| Compound | Symmetry | System | Functional | Result |
|---|---|---|---|---|
| orthorhombic MnNiGe | Pnma | (001) face, t_film = 10.5 Å | PBEsol | avg. NN distance rNN 2.367 Å; film thickness measured between the outermost atomic centers 9.171 Å; shortest nearest-neighbor distance 2.275 Å |
| cubic WNi₃ | Pm-3n | Pt_Ni center, 8.33% Pt doping | r2SCAN+rVV10 | density of states within about 0.4 eV of the Fermi energy 0.373 states/eV per atom |